GGA-PBE run on FeSi in P63/mmc, No. 194, starting model isostructural with NiAs (remark: doubtful: it includes the strain energy of another functional's geometry) finished: total-energy difference E − E_P213 = 174.7 meV per atom
LDA run on Pb3Sn3S5Se in Cm, No. 8, ε_biax = -4.5% in the (001) plane finished: mean in-plane normal stress in the tension-positive convention = -3.805 GPa
PW91 run on MgSc6HfO12 in C2, No. 5 (remark: doubtful: it includes the strain energy of another functional's geometry) finished: E_f = -3.40 eV/atom
PBE+D3(BJ) run on PbOS in P4/nmm, No. 129 finished: mean atomic volume = 17.2 Å³/atom